DFT results

Crystal	Case	Functional	Remark	Change in specific resistance relative to the clean grain boundary [fΩ m²]	Specific resistance [fΩ m²]	Electron reflection coefficient R (mean) [%]	Area-normalised Landauer conductance, G/A [×10¹⁵ S/m²]
Mn substituting for Ru at the Σ5 (310)[001] symmetric tilt grain boundary in CsCl-type RuAl	1.18 solute atoms per nm²	PBEsol + Landauer transport	the same calculation in r2SCAN missed its lab check on pure metals' clean boundaries; what a magnetic solute adds depends strongly on the functional; may not be converged	-0.13	2.11	73.5	0.3478